Relaxed structures from a DFT study of Cu substituting for Ir at the coincidence interface of IrAl(110) with O-terminated α-quartz SiO2(0001)

They can include metastable forms and reference structures, such as a clean host or a free molecule. Learned potentials proposed many of the starting structures, and made any amorphous part.

A periodic cell (Al63CuIr62O72Si30), relaxed in r2SCAN with the first 38 atoms held:
228
Lattice="0 8.4671 0 -14.9678 0 0 -0.5509 -0.9643 24.3807" pbc="T T T"
Al -13.237 5.798 0.03
Ir -11.654 3.869 0.143
Al -4.306 5.952 0.079
Ir -8.662 8.091 0.149
Ir -5.742 3.913 0.219
Ir -14.893 3.962 0.206
Ir -8.649 4.043 0.19
Ir -2.746 4.045 0.237
Ir -14.695 8.234 0.212
Ir -11.917 8.236 0.198
Ir -2.844 8.154 0.217
Ir -5.69 8.269 0.213
Si -12.215 1.579 21.498
Si -9.733 5.807 21.552
Si -14.733 5.739 21.717
Si -7.29 1.727 21.75
Si -2.18 1.705 21.793
Si -4.706 5.992 21.775
O -13.592 0.952 21.983
O -0.994 4.904 22.312
O -10.976 5.304 22.412
O -5.91 1.82 22.624
O -8.476 5.984 22.592
O -3.346 6.146 22.655
O -8.473 1.477 22.832
O -11.264 1.665 22.831
O -3.3 1.253 22.92
O -0.937 1.65 22.893
O -5.817 5.534 22.92
O -13.713 5.913 22.992
Al -14.182 0.908 23.604
Al -2.096 5.154 23.636
Al -4.886 0.878 23.799
Al -7.585 5.045 23.811
Al -10.874 5.057 24.145
Al -10.785 0.637 24.218
Al -1.925 0.715 24.338
Al -7.863 0.76 24.372
Al -13.239 3.763 2.091
Al -10.242 3.79 2.136
Al -10.269 8.015 2.075
Al -1.269 8.019 2.148
Ir -14.77 1.712 2.206
Ir -11.747 1.671 2.185
Ir -8.779 1.664 2.151
Ir -5.779 1.688 2.213
Ir -2.782 1.677 2.192
Al -7.264 3.801 2.173
Al -4.268 3.778 2.195
Al -1.298 3.813 2.228
Ir -14.746 5.905 2.192
Ir -11.765 5.902 2.158
Ir -8.783 5.916 2.181
Ir -5.782 5.913 2.195
Ir -2.768 5.936 2.238
Al -13.279 8.041 2.215
Al -7.261 8.008 2.167
Al -4.277 8.041 2.223
Al -10.286 1.681 4.233
Al -7.276 1.678 4.248
Al -13.268 5.915 4.243
Al -10.263 5.916 4.236
Al -7.289 5.92 4.247
Al -13.259 1.689 4.257
Al -4.274 1.683 4.273
Al -1.288 1.687 4.262
Ir -14.75 3.794 4.318
Ir -11.77 3.803 4.277
Ir -8.773 3.78 4.278
Ir -5.78 3.798 4.301
Ir -2.784 3.799 4.314
Al -4.28 5.922 4.262
Al -1.274 5.925 4.28
Ir -14.765 8.041 4.315
Ir -11.766 8.017 4.282
Ir -8.784 8.037 4.274
Ir -5.781 8.025 4.303
Ir -2.771 8.033 4.322
Ir -8.769 5.905 6.348
Ir -14.765 1.672 6.41
Ir -11.77 1.683 6.362
Ir -8.784 1.681 6.354
Ir -5.776 1.664 6.366
Ir -2.778 1.681 6.385
Al -13.272 3.797 6.431
Al -10.277 3.797 6.402
Al -7.259 3.795 6.41
Al -4.297 3.796 6.414
Al -1.269 3.794 6.438
Ir -14.76 5.924 6.396
Ir -11.775 5.912 6.363
Ir -5.783 5.916 6.369
Ir -2.777 5.906 6.376
Al -13.27 8.035 6.44
Al -10.284 8.033 6.387
Al -7.283 8.028 6.408
Al -4.262 8.027 6.431
Al -1.298 8.039 6.471
Ir -8.767 3.803 8.444
Ir -2.803 3.821 8.442
Al -10.247 5.924 8.446
Ir -8.792 8.039 8.428
Al -13.244 1.702 8.518
Al -10.3 1.682 8.513
Al -7.279 1.698 8.461
Al -4.267 1.675 8.517
Ir -14.775 3.787 8.53
Ir -11.756 3.802 8.465
Ir -5.753 3.799 8.47
Al -13.307 5.903 8.534
Al -7.267 5.9 8.524
Al -4.285 5.936 8.503
Al -1.291 5.935 8.545
Ir -11.771 8.038 8.47
Ir -5.803 8.022 8.464
Ir -2.795 8.033 8.499
Al -1.317 1.691 8.6
Ir -14.749 8.059 8.559
Ir -11.747 5.889 10.446
Ir -5.787 1.637 10.481
Ir -8.805 1.686 10.495
Cu -14.665 1.793 10.536
Ir -8.765 5.941 10.53
Al -7.322 -0.401 10.61
Ir -2.89 1.424 10.637
Ir -11.759 1.707 10.601
Al -10.244 3.851 10.639
Ir -14.797 5.887 10.622
Ir -5.779 5.856 10.551
Ir -2.792 6.054 10.566
Ir -13.228 -0.359 10.827
Ir -1.423 3.691 10.86
Ir -4.121 3.772 10.891
Al -13.195 3.795 11.14
Al -7.221 3.624 11.155
Al -10.318 7.885 11.178
Al -1.016 -0.371 11.288
Al -4.492 7.874 11.335
Al -7.261 5.889 12.538
Al -10.01 1.683 12.593
Al -4.585 1.788 12.604
Al -12.917 6.092 12.57
Al -1.97 5.212 12.779
Al -1.108 2.302 12.909
O -10.351 -0.039 13.021
O -7.514 4.155 13.012
O -13.09 4.29 12.98
O -4.845 -0.003 13.106
O -1.037 0.357 13.055
O -2.203 3.722 13.815
O -9.493 2.594 13.941
O -1.978 6.54 13.912
O -6.864 6.867 13.869
O -14.726 2.501 13.986
O -12.187 6.749 13.979
O -4.481 2.485 14.161
Si -8.417 3.706 14.336
Si -1.31 -0.564 14.427
Si -5.83 -0.491 14.358
Si -13.722 3.663 14.387
Si -11.155 7.895 14.379
Si -3.479 3.514 14.841
O -6.666 0.779 14.893
O -9.17 5.034 14.863
O -11.92 0.707 14.984
O -14.493 4.934 15.032
O -4.236 4.901 15.152
O -2.204 0.473 15.305
O -12.583 3.165 15.432
O -10.024 7.423 15.435
O -15.017 7.471 15.382
O -7.389 3.219 15.483
O -4.905 7.418 15.556
Si -6.917 1.808 16.112
Si -9.478 6.05 16.086
Si -14.555 6.103 16.146
Si -12.062 1.807 16.157
O -2.801 2.93 16.181
Si -4.486 6.041 16.273
Si -2.209 1.479 16.576
O -13.115 6.309 16.836
O -10.626 2.028 16.863
O -8.124 6.314 16.924
O -5.562 2.022 16.966
O -8.085 1.249 17.075
O -0.726 1.692 17.134
O -10.611 5.454 17.071
O -3.125 6.302 17.076
O -13.109 1.296 17.285
O -5.623 5.579 17.32
O -0.628 5.632 17.302
O -3.213 0.922 17.706
Si -9.484 1.447 17.852
Si -11.994 5.74 17.858
Si -7.072 5.739 18.003
Si -14.464 1.456 18.143
Si -2.008 5.812 18.118
Si -4.649 1.492 18.185
O -9.885 0.008 18.463
O -12.445 4.34 18.522
O -7.518 4.289 18.55
O -5.382 0.252 18.881
O -2.481 4.458 18.875
O -14.774 0.126 19.011
O -11.808 6.829 19.032
O -9.308 2.476 19.084
O -14.366 2.706 19.158
O -4.435 2.699 19.235
O -1.853 6.947 19.244
O -7.007 6.73 19.287
Si -10.808 -0.547 19.672
Si -8.436 3.661 19.723
Si -13.306 3.771 19.764
Si -3.491 3.791 19.942
Si -6.22 -0.529 19.994
Si -0.899 -0.492 20.025
O -11.604 0.688 20.304
O -9.395 4.775 20.351
O -14.101 4.992 20.443
O -1.887 0.638 20.644
O -4.47 4.882 20.634
O -7.236 0.473 20.729
O -9.943 7.247 20.848
O -12.379 3.065 20.872
O -7.486 3.088 20.909
O -2.621 3.075 21.109
O -5.174 7.372 21.105
O -15.153 7.219 21.243

A periodic cell (Al63CuIr62O72Si30), relaxed in r2SCAN with the first 38 atoms held:
228
Lattice="0 8.4671 0 -14.9678 0 0 -0.5509 -0.9643 24.3807" pbc="T T T"
Al -13.237 5.798 0.03
Ir -11.654 3.869 0.143
Al -4.306 5.952 0.079
Ir -8.662 8.091 0.149
Ir -5.742 3.913 0.219
Ir -14.893 3.962 0.206
Ir -8.649 4.043 0.19
Ir -2.746 4.045 0.237
Ir -14.695 8.234 0.212
Ir -11.917 8.236 0.198
Ir -2.844 8.154 0.217
Ir -5.69 8.269 0.213
Si -12.215 1.579 21.498
Si -9.733 5.807 21.552
Si -14.733 5.739 21.717
Si -7.29 1.727 21.75
Si -2.18 1.705 21.793
Si -4.706 5.992 21.775
O -13.592 0.952 21.983
O -0.994 4.904 22.312
O -10.976 5.304 22.412
O -5.91 1.82 22.624
O -8.476 5.984 22.592
O -3.346 6.146 22.655
O -8.473 1.477 22.832
O -11.264 1.665 22.831
O -3.3 1.253 22.92
O -0.937 1.65 22.893
O -5.817 5.534 22.92
O -13.713 5.913 22.992
Al -14.182 0.908 23.604
Al -2.096 5.154 23.636
Al -4.886 0.878 23.799
Al -7.585 5.045 23.811
Al -10.874 5.057 24.145
Al -10.785 0.637 24.218
Al -1.925 0.715 24.338
Al -7.863 0.76 24.372
Al -13.238 3.764 2.091
Al -10.241 3.791 2.137
Al -10.269 8.015 2.075
Al -1.269 8.019 2.145
Ir -14.769 1.713 2.199
Ir -11.745 1.673 2.181
Ir -8.779 1.663 2.151
Ir -5.78 1.689 2.21
Ir -2.786 1.678 2.187
Al -7.266 3.802 2.174
Al -4.27 3.78 2.193
Al -1.298 3.814 2.226
Ir -14.745 5.906 2.187
Ir -11.764 5.901 2.158
Ir -8.783 5.916 2.182
Ir -5.785 5.913 2.195
Ir -2.769 5.937 2.235
Al -13.277 8.041 2.213
Al -7.262 8.008 2.167
Al -4.279 8.041 2.222
Al -13.255 1.69 4.246
Al -10.288 1.679 4.232
Al -7.274 1.678 4.244
Al -1.289 1.689 4.25
Al -13.271 5.914 4.241
Al -10.261 5.915 4.237
Al -4.279 1.684 4.268
Ir -14.748 3.795 4.307
Ir -11.769 3.802 4.28
Ir -8.774 3.778 4.281
Ir -5.782 3.8 4.301
Ir -2.788 3.803 4.307
Al -7.292 5.919 4.25
Al -4.283 5.924 4.26
Al -1.272 5.926 4.276
Ir -14.764 8.042 4.304
Ir -11.764 8.015 4.278
Ir -8.784 8.035 4.276
Ir -5.784 8.025 4.301
Ir -2.773 8.034 4.315
Ir -8.779 1.677 6.347
Ir -14.762 1.677 6.386
Ir -11.772 1.668 6.358
Ir -5.779 1.664 6.366
Ir -2.78 1.684 6.366
Al -13.272 3.799 6.431
Al -10.285 3.791 6.407
Al -7.257 3.795 6.413
Al -4.297 3.797 6.415
Al -1.275 3.799 6.421
Ir -14.76 5.92 6.385
Ir -11.771 5.914 6.365
Ir -8.772 5.901 6.358
Ir -5.783 5.919 6.37
Ir -2.782 5.91 6.372
Al -13.267 8.028 6.432
Al -10.284 8.027 6.389
Al -7.285 8.026 6.411
Al -4.266 8.031 6.426
Al -1.297 8.038 6.454
Ir -8.772 3.786 8.446
Ir -2.797 3.813 8.437
Al -10.258 5.912 8.448
Ir -8.796 8.041 8.438
Al -13.272 1.693 8.507
Al -10.289 1.666 8.474
Al -7.278 1.698 8.478
Al -4.256 1.678 8.505
Al -1.307 1.686 8.539
Ir -11.766 3.744 8.478
Ir -14.79 3.819 8.502
Ir -5.755 3.798 8.47
Al -13.305 5.893 8.532
Al -7.267 5.896 8.527
Al -4.278 5.933 8.504
Al -1.308 5.939 8.545
Ir -14.746 8.033 8.503
Ir -11.778 8.036 8.506
Ir -5.8 8.027 8.466
Ir -2.796 8.046 8.482
Ir -14.743 1.674 10.526
Ir -8.847 1.674 10.515
Ir -5.747 1.654 10.475
Cu -11.769 1.751 10.487
Ir -11.746 5.792 10.451
Ir -8.772 5.952 10.527
Al -7.324 -0.388 10.602
Ir -2.832 1.497 10.627
Al -10.186 3.831 10.64
Ir -5.776 5.875 10.552
Ir -14.813 5.954 10.614
Ir -2.816 6.121 10.584
Ir -13.229 -0.387 10.814
Ir -4.11 3.818 10.929
Ir -1.441 3.789 10.899
Al -7.214 3.634 11.127
Al -13.511 3.818 11.113
Al -10.448 7.903 11.098
Al -4.509 7.916 11.326
Al -1.125 -0.381 11.383
Al -7.259 5.896 12.527
Al -4.556 1.815 12.605
Al -12.915 6.045 12.561
Al -9.484 1.447 12.741
Al -2.112 5.185 12.824
Al -1.087 2.247 12.887
O -10.393 -0.056 13.004
O -13.15 4.236 12.952
O -7.484 4.164 13.023
O -4.84 0.01 13.104
O -1.127 0.313 13.135
O -2.225 3.679 13.84
O -6.891 6.907 13.845
O -14.756 2.456 14.024
O -2.055 6.496 13.973
O -12.195 6.698 13.98
O -9.271 2.461 14.078
O -4.496 2.451 14.191
Si -5.827 -0.481 14.351
Si -13.742 3.62 14.389
Si -8.301 3.698 14.392
Si -11.177 7.855 14.374
Si -1.378 7.852 14.496
O -6.663 0.787 14.906
Si -3.49 3.473 14.875
O -9.153 4.969 14.898
O -11.938 0.643 15.022
O -14.483 4.898 15.051
O -4.245 4.864 15.182
O -2.254 0.406 15.404
O -12.572 3.124 15.402
O -15.053 7.424 15.404
O -10.003 7.383 15.385
O -7.236 3.277 15.53
O -4.916 7.391 15.54
Si -6.862 1.822 16.135
Si -9.472 6.026 16.084
Si -12.059 1.78 16.159
O -2.815 2.895 16.217
Si -14.567 6.064 16.162
Si -4.488 6.027 16.279
Si -2.202 1.459 16.628
O -10.618 2.015 16.849
O -13.129 6.3 16.851
O -8.125 6.31 16.927
O -5.503 1.975 16.985
O -8.064 1.296 17.076
O -0.703 1.697 17.126
O -10.619 5.457 17.066
O -3.126 6.302 17.078
O -13.094 1.296 17.309
O -5.62 5.588 17.341
O -0.637 5.585 17.319
O -3.161 0.929 17.812
Si -9.474 1.455 17.848
Si -11.997 5.74 17.863
Si -7.075 5.736 18.011
Si -2.019 5.793 18.124
Si -14.457 1.453 18.153
Si -4.625 1.465 18.235
O -9.867 0.013 18.46
O -12.44 4.339 18.529
O -7.522 4.283 18.549
O -5.375 0.215 18.887
O -2.514 4.439 18.868
O -14.787 0.121 19.01
O -11.799 6.836 19.027
O -9.319 2.48 19.086
O -14.364 2.701 19.172
O -4.468 2.677 19.29
O -7.025 6.719 19.302
O -1.852 6.922 19.256
Si -10.797 -0.541 19.669
Si -8.44 3.66 19.725
Si -13.304 3.77 19.77
Si -6.23 -0.541 20.003
Si -0.907 -0.5 20.027
Si -3.506 3.781 19.954
O -11.598 0.692 20.302
O -9.397 4.777 20.349
O -14.1 4.994 20.443
O -1.894 0.631 20.649
O -4.477 4.883 20.635
O -7.239 0.477 20.724
O -9.939 7.249 20.846
O -12.377 3.068 20.879
O -7.49 3.088 20.911
O -2.616 3.078 21.114
O -5.183 7.373 21.118
O -15.153 7.22 21.247

A periodic cell (Al63CuIr62O72Si30), relaxed in r2SCAN with the first 38 atoms held:
228
Lattice="0 8.4671 0 -14.9678 0 0 -0.5509 -0.9643 24.3807" pbc="T T T"
Al -13.237 5.798 0.03
Ir -11.654 3.869 0.143
Al -4.306 5.952 0.079
Ir -8.662 8.091 0.149
Ir -5.742 3.913 0.219
Ir -14.893 3.962 0.206
Ir -8.649 4.043 0.19
Ir -2.746 4.045 0.237
Ir -14.695 8.234 0.212
Ir -11.917 8.236 0.198
Ir -2.844 8.154 0.217
Ir -5.69 8.269 0.213
Si -12.215 1.579 21.498
Si -9.733 5.807 21.552
Si -14.733 5.739 21.717
Si -7.29 1.727 21.75
Si -2.18 1.705 21.793
Si -4.706 5.992 21.775
O -13.592 0.952 21.983
O -0.994 4.904 22.312
O -10.976 5.304 22.412
O -5.91 1.82 22.624
O -8.476 5.984 22.592
O -3.346 6.146 22.655
O -8.473 1.477 22.832
O -11.264 1.665 22.831
O -3.3 1.253 22.92
O -0.937 1.65 22.893
O -5.817 5.534 22.92
O -13.713 5.913 22.992
Al -14.182 0.908 23.604
Al -2.096 5.154 23.636
Al -4.886 0.878 23.799
Al -7.585 5.045 23.811
Al -10.874 5.057 24.145
Al -10.785 0.637 24.218
Al -1.925 0.715 24.338
Al -7.863 0.76 24.372
Al -13.238 3.766 2.092
Al -10.241 3.794 2.137
Al -10.267 8.018 2.075
Al -1.269 8.021 2.146
Ir -14.768 1.714 2.201
Ir -11.745 1.673 2.186
Ir -8.778 1.666 2.152
Ir -5.781 1.69 2.213
Ir -2.784 1.679 2.189
Al -7.265 3.804 2.174
Al -4.269 3.782 2.194
Al -1.298 3.816 2.227
Ir -14.745 5.908 2.188
Ir -11.764 5.904 2.158
Ir -8.784 5.919 2.182
Ir -5.783 5.915 2.195
Ir -2.769 5.939 2.237
Al -13.277 8.044 2.214
Al -7.262 8.011 2.168
Al -4.279 8.044 2.223
Al -10.284 1.686 4.236
Al -13.27 5.919 4.243
Al -10.263 5.921 4.24
Al -7.29 5.924 4.248
Al -13.255 1.696 4.252
Al -7.277 1.683 4.251
Al -4.276 1.687 4.269
Al -1.288 1.692 4.255
Ir -14.747 3.798 4.309
Ir -11.768 3.808 4.281
Ir -8.774 3.785 4.28
Ir -5.781 3.802 4.301
Ir -2.786 3.805 4.31
Al -4.282 5.927 4.262
Al -1.269 5.929 4.28
Ir -14.762 8.046 4.307
Ir -11.764 8.02 4.282
Ir -8.784 8.042 4.277
Ir -5.783 8.03 4.303
Ir -2.772 8.037 4.318
Ir -8.768 5.91 6.347
Ir -14.759 1.683 6.394
Ir -11.767 1.686 6.371
Ir -8.786 1.69 6.359
Ir -5.774 1.668 6.368
Ir -2.78 1.687 6.374
Al -13.272 3.81 6.435
Al -10.285 3.806 6.41
Al -7.257 3.801 6.41
Al -4.296 3.802 6.417
Al -1.271 3.803 6.425
Ir -14.755 5.924 6.388
Ir -11.774 5.922 6.366
Ir -5.785 5.922 6.371
Ir -2.781 5.912 6.372
Al -13.268 8.038 6.433
Al -10.28 8.039 6.391
Al -7.286 8.034 6.414
Al -4.265 8.032 6.43
Al -1.295 8.04 6.46
Ir -8.774 3.816 8.439
Ir -2.794 3.828 8.438
Al -10.248 5.947 8.447
Ir -8.798 8.043 8.438
Al -13.255 1.735 8.51
Al -10.307 1.699 8.521
Al -7.273 1.703 8.457
Al -4.256 1.683 8.522
Al -1.307 1.693 8.544
Ir -14.786 3.839 8.509
Ir -5.755 3.801 8.469
Ir -11.769 3.876 8.494
Al -7.269 5.905 8.533
Al -4.284 5.937 8.502
Al -1.296 5.953 8.54
Ir -14.741 8.042 8.507
Ir -11.777 8.031 8.496
Ir -5.801 8.024 8.472
Ir -2.799 8.04 8.488
Al -13.305 5.932 8.575
Cu -11.651 5.838 10.436
Ir -14.75 1.643 10.511
Ir -5.773 1.64 10.481
Ir -8.778 1.682 10.488
Ir -8.8 5.954 10.533
Al -7.324 -0.404 10.621
Ir -2.843 1.446 10.637
Ir -11.767 1.774 10.578
Al -10.186 3.816 10.616
Ir -14.81 5.902 10.638
Ir -5.776 5.851 10.554
Ir -2.804 6.075 10.572
Ir -13.165 7.966 10.818
Ir -1.444 3.724 10.887
Ir -4.113 3.779 10.909
Al -10.435 7.948 11.108
Al -7.206 3.621 11.17
Al -13.451 3.695 11.155
Al -4.5 7.889 11.315
Al -1.076 -0.394 11.378
Al -7.315 5.888 12.537
Al -9.982 1.67 12.581
Al -4.557 1.784 12.602
Al -13.03 6.126 12.557
Al -2.059 5.166 12.81
Al -1.03 2.223 12.882
O -13.08 4.299 12.924
O -10.363 -0.043 12.99
O -7.501 4.145 13.017
O -4.839 -0.013 13.091
O -1.086 0.307 13.141
O -2.189 3.668 13.836
O -9.469 2.565 13.94
O -12.163 6.705 13.929
O -6.863 6.86 13.855
O -14.677 2.488 13.981
O -2.016 6.484 13.955
O -4.471 2.44 14.176
Si -5.816 -0.511 14.346
Si -8.399 3.682 14.339
Si -11.151 7.867 14.344
Si -13.673 3.655 14.36
Si -1.358 7.842 14.494
O -6.648 0.752 14.905
Si -3.465 3.463 14.859
O -9.159 5.004 14.869
O -11.929 0.659 14.981
O -14.439 4.92 15.02
O -4.229 4.85 15.167
O -2.246 0.391 15.393
O -12.518 3.15 15.381
O -15.033 7.426 15.408
O -10.013 7.397 15.396
O -7.368 3.197 15.482
O -4.886 7.377 15.529
Si -12.04 1.786 16.131
Si -6.894 1.789 16.116
Si -9.464 6.039 16.075
O -2.801 2.885 16.207
Si -14.54 6.064 16.156
Si -4.47 6.011 16.267
Si -2.213 1.441 16.622
O -10.603 1.998 16.837
O -13.103 6.3 16.842
O -8.108 6.313 16.91
O -5.539 2.01 16.966
O -8.062 1.238 17.085
O -0.718 1.664 17.14
O -10.594 5.46 17.075
O -3.103 6.278 17.062
O -13.098 1.314 17.267
O -5.607 5.58 17.33
O -0.611 5.569 17.304
O -3.202 0.917 17.78
Si -9.469 1.438 17.846
Si -11.977 5.739 17.863
Si -7.064 5.737 17.998
Si -14.446 1.456 18.14
Si -1.991 5.793 18.113
Si -4.651 1.49 18.208
O -9.872 0.004 18.467
O -12.425 4.341 18.529
O -7.519 4.289 18.542
O -5.405 0.256 18.887
O -2.482 4.455 18.885
O -14.743 0.132 19.024
O -11.801 6.832 19.034
O -9.312 2.48 19.07
O -14.356 2.713 19.147
O -1.82 6.948 19.218
O -4.455 2.705 19.253
O -7.012 6.722 19.288
Si -10.801 -0.544 19.675
Si -8.437 3.661 19.716
Si -13.299 3.774 19.764
Si -3.496 3.79 19.948
Si -6.231 -0.535 20
Si -0.884 -0.488 20.021
O -11.599 0.692 20.303
O -9.393 4.775 20.35
O -14.099 4.994 20.442
O -1.878 0.638 20.643
O -4.472 4.885 20.635
O -7.246 0.463 20.741
O -12.381 3.066 20.877
O -7.487 3.082 20.9
O -9.941 7.249 20.852
O -2.624 3.074 21.113
O -5.175 7.372 21.106
O -15.155 7.219 21.246

A slab (Al63CuIr62O72Si30), relaxed in r2SCAN with the first 38 atoms held:
228
Lattice="0 8.4671 0 -14.9678 0 0 0 0 37.18" pbc="T T F"
Si -12.215 1.579 15.008
Si -9.733 5.807 15.061
Si -14.733 5.739 15.227
Si -7.29 1.727 15.259
Si -2.18 1.705 15.303
Si -4.706 5.992 15.285
O -13.592 0.952 15.493
O -0.994 4.904 15.822
O -10.976 5.304 15.922
O -5.91 1.82 16.134
O -8.476 5.984 16.102
O -3.346 6.146 16.165
O -8.473 1.477 16.342
O -11.264 1.665 16.34
O -3.3 1.253 16.43
O -0.937 1.65 16.403
O -5.817 5.534 16.43
O -13.713 5.913 16.502
Al -14.182 0.908 17.114
Al -2.096 5.154 17.146
Al -4.886 0.878 17.309
Al -7.585 5.045 17.321
Al -10.785 0.637 17.728
Al -10.874 5.057 17.655
Al -1.925 0.715 17.847
Al -7.863 0.76 17.882
Al -13.788 4.834 17.921
Ir -12.205 2.905 18.034
Al -4.857 4.988 17.969
Ir -9.213 7.127 18.039
Ir -6.293 2.949 18.109
Ir -0.476 2.998 18.096
Ir -9.199 3.079 18.081
Ir -3.297 3.081 18.127
Ir -3.395 7.19 18.108
Ir -12.468 7.272 18.088
Ir -6.241 7.305 18.103
Ir -0.278 7.27 18.103
O -8.783 2.973 6.51
O -11.351 7.252 6.537
O -6.067 7.251 6.505
O -13.938 2.914 6.642
O -3.563 3.071 6.627
O -1.343 7.323 6.617
O -4.602 2.247 7.549
O -7.072 6.502 7.524
O -9.659 2.237 7.65
O -12.172 6.411 7.644
O -2.256 6.451 7.621
O -14.809 2.132 7.752
Si -8.687 3.484 8.041
Si -11.263 7.683 8.094
Si -6.126 7.716 8.052
Si -13.86 3.381 8.189
Si -3.712 3.446 8.192
Si -1.345 7.67 8.196
O -6.766 0.634 8.501
O -9.305 4.869 8.516
O -11.971 0.527 8.652
O -14.519 4.74 8.694
O -4.416 4.787 8.687
O -2.049 0.506 8.782
O -7.414 3.149 8.977
O -9.952 7.379 8.989
O -12.584 3.052 9.117
O -4.959 7.345 9.103
O -0.106 7.288 9.155
O -2.578 3.05 9.272
Si -6.92 1.758 9.641
Si -9.425 6 9.655
Si -12.03 1.679 9.776
Si -14.521 5.912 9.8
Si -4.467 5.963 9.782
Si -2.07 1.651 9.911
O -10.562 1.952 10.391
O -5.515 2.025 10.403
O -13.036 6.183 10.366
O -3.011 6.204 10.441
O -7.992 6.259 10.366
O -0.608 1.88 10.549
O -8.012 1.249 10.714
O -10.496 5.495 10.755
O -13.051 1.203 10.944
O -0.544 5.468 11.012
O -5.507 5.553 10.954
O -3.104 1.202 11.082
Si -9.443 1.414 11.43
Si -11.935 5.699 11.453
Si -7.002 5.728 11.533
Si -4.588 1.521 11.632
Si -2.012 5.74 11.628
Si -14.473 1.467 11.661
O -9.861 8.439 12.017
O -12.39 4.294 12.091
O -7.498 4.298 12.092
O -5.23 0.208 12.312
O -2.575 4.406 12.346
O -14.938 0.131 12.439
O -9.311 2.477 12.637
O -11.838 6.824 12.605
O -14.355 2.676 12.724
O -1.955 6.908 12.739
O -4.504 2.669 12.769
O -6.983 6.784 12.763
Si -10.816 7.914 13.216
Si -8.434 3.673 13.255
Si -13.298 3.754 13.311
Si -6.139 7.972 13.446
Si -3.545 3.76 13.458
Si -0.985 7.944 13.507
O -11.604 0.706 13.804
O -9.402 4.804 13.839
O -14.094 4.984 13.962
O -7.146 0.54 14.161
O -1.943 0.605 14.17
O -4.498 4.86 14.161
O -12.372 3.077 14.431
O -9.95 7.266 14.399
O -7.51 3.116 14.464
O -2.627 3.065 14.602
O -5.148 7.372 14.591
O -0.204 7.199 14.695
Ir -9.327 0.694 20.049
Al -13.787 2.793 19.976
Al -10.787 2.82 20.024
Al -10.814 7.043 19.961
Al -1.824 7.046 20.03
Ir -12.288 0.701 20.077
Ir -6.335 0.716 20.111
Ir -3.338 0.708 20.079
Ir -0.349 0.741 20.088
Al -7.813 2.832 20.064
Al -4.823 2.808 20.082
Al -1.85 2.842 20.113
Ir -12.31 4.931 20.053
Ir -9.329 4.946 20.083
Ir -6.336 4.945 20.095
Ir -0.326 4.937 20.077
Ir -3.323 4.965 20.133
Al -7.814 7.038 20.058
Al -13.821 7.069 20.1
Al -4.83 7.07 20.111
Al -13.791 0.717 22.129
Al -10.829 0.706 22.133
Al -7.833 0.705 22.142
Al -1.841 0.712 22.13
Al -13.817 4.937 22.127
Al -10.805 4.942 22.134
Al -4.828 0.709 22.157
Ir -12.309 2.829 22.17
Ir -9.319 2.806 22.185
Ir -6.333 2.823 22.209
Ir -3.339 2.826 22.201
Ir -0.327 2.818 22.192
Al -7.838 4.945 22.154
Al -4.836 4.945 22.156
Al -1.819 4.947 22.164
Ir -12.304 7.04 22.178
Ir -9.332 7.062 22.185
Ir -6.335 7.05 22.205
Ir -3.324 7.053 22.21
Ir -0.342 7.067 22.186
Ir -12.31 0.704 24.272
Ir -9.328 0.7 24.288
Ir -6.338 0.69 24.273
Ir -3.329 0.688 24.257
Ir -0.324 0.699 24.257
Al -13.809 2.826 24.293
Al -10.822 2.819 24.284
Al -7.819 2.824 24.306
Al -4.825 2.818 24.302
Al -1.832 2.816 24.288
Ir -12.315 4.93 24.268
Ir -9.319 4.931 24.281
Ir -6.326 4.94 24.298
Ir -3.33 4.926 24.285
Ir -0.334 4.94 24.276
Al -7.836 7.05 24.294
Al -4.82 7.044 24.306
Al -1.829 7.05 24.316
Al -13.804 7.053 24.278
Al -10.825 7.056 24.3
Al -13.819 0.69 26.412
Al -10.825 0.702 26.447
Al -7.818 0.707 26.407
Al -4.862 0.687 26.365
Al -1.785 0.684 26.368
Ir -3.325 2.743 26.358
Ir -12.308 2.816 26.37
Ir -9.325 2.82 26.383
Ir -6.326 2.819 26.371
Ir -0.331 2.823 26.351
Al -13.813 4.947 26.43
Al -10.82 4.943 26.385
Al -7.82 4.932 26.444
Al -4.781 4.915 26.44
Al -1.876 4.924 26.421
Ir -6.342 7.043 26.385
Ir -0.317 7.043 26.365
Ir -12.313 7.059 26.364
Ir -9.321 7.055 26.385
Ir -3.333 7.06 26.372
Ir -3.331 0.632 28.367
Ir -9.316 0.719 28.501
Ir -6.264 0.728 28.465
Ir -12.335 0.751 28.495
Ir -0.381 0.759 28.462
Ir -12.315 4.927 28.455
Ir -9.317 4.95 28.494
Ir -6.314 4.974 28.502
Ir -0.361 4.953 28.46
Ir -3.323 5.176 28.53
Al -10.871 7.012 28.544
Al -13.866 2.812 28.578
Al -7.772 2.776 28.552
Al -10.832 2.886 28.564
Al -7.81 7.148 28.575
Al -4.902 7.091 28.633
Al -1.699 7.097 28.61
Cu -13.829 7.14 28.714
Ir -4.667 2.925 28.773
Ir -1.98 2.918 28.767
Al -13.806 5.238 30.301
Al -10.839 0.688 30.354
Al -4.749 1.148 30.425
Al -1.887 1.136 30.42
Al -7.836 4.968 30.375
Al -3.313 3.6 30.678
